{"compound": "ThMn₇Pt₂₄", "space_group": "Pm3̄m, cubic", "method": "r2SCAN meta-GGA", "atomic volume [Å³ per atom]": 15.5}
{"compound": "MgZrN₂", "space_group": "P3m1, trigonal", "method": "r2SCAN meta-GGA", "rigidity modulus [GPa]": 74, "elastic modulus [GPa]": 194}
{"compound": "Hg3ZnS4", "space_group": "I-42m", "method": "DD-RSH-CAM with spin-orbit coupling", "computed bandgap [eV]": 1.20}
{"compound": "ordered CdSe₀.₈S₀.₂", "space_group": "P3m1, trigonal", "method": "HSE06+D3", "computed direct band gap [eV]": 1.63, "computed fundamental gap including spin–orbit effects [eV]": 1.49, "mass density [g cm⁻³]": 5.58, "energy relative to the most stable decomposition products [meV per atom]": 6}
{"compound": "Ti₈B₁₆H", "space_group": "P6̄m2, hexagonal", "method": "r2SCAN meta-GGA", "computed bandgap [eV]": 0.00}
{"compound": "KBiTe₂", "space_group": "Fd3̄m, cubic", "method": "r²SCAN+rVV10", "mass density [g cm⁻³]": 5.80, "energy relative to the most stable decomposition products [meV per atom]": 19, "E_coh per atom [eV per atom]": 2.83}
{"compound": "Li2Mo3Se4", "space_group": "P1", "method": "r²SCANh", "computed bandgap [eV]": 2.05}
{"compound": "MnW6ReSe16", "space_group": "Amm2", "method": "r²SCAN+rVV10", "bulk elastic modulus [GPa]": 49}
{"compound": "MgFe₂O₃", "space_group": "C2/c, monoclinic", "method": "r²SCAN+U", "bulk elastic modulus [GPa]": 166}
{"compound": "PdSb₃₂O₄₇", "space_group": "P1, triclinic", "method": "r²SCANh", "computed bandgap [eV]": 2.42}
{"compound": "tetragonal Pt₃Al(102) surface", "space_group": "P4/mbm, tetragonal", "method": "r2SCAN meta-GGA", "E_surf [J/m2]": 2.06}
{"compound": "Al₃Si₃₃BC₃₆", "space_group": "Cm, monoclinic", "method": "r2SCAN meta-GGA", "r2SCAN high-frequency relative permittivity": 6.73}
{"compound": "Al₃SbP₂(010) surface", "space_group": "Cc, monoclinic", "method": "r²SCAN+rVV10", "E_vac − E_VBM [eV]": 5.50}
{"compound": "ilmenite-type TiSnO₃", "system": "point defect N_O", "method": "the study of a defect (r²SCAN+rVV10, against HSE06's band edges)", "E_form (mid-gap Fermi level, growth conditions favoring the defect) [eV]": 1.31}
{"compound": "As₂Te₃", "space_group": "P2₁/c, monoclinic", "method": "r²SCAN+rVV10", "mass density [g cm⁻³]": 5.73, "energy relative to the most stable decomposition products [meV per atom]": 23, "E_coh per atom [eV per atom]": 2.71, "experimental value": "density 6.1 g/cm³; As2Te3 (C2/m): cohesive energy 2.64 eV per atom (heats of formation)"}
{"compound": "YIr₃Sn₂", "space_group": "P6mm, hexagonal", "method": "r2SCAN meta-GGA", "total magnetic moment per atom [μB/atom]": 0.00}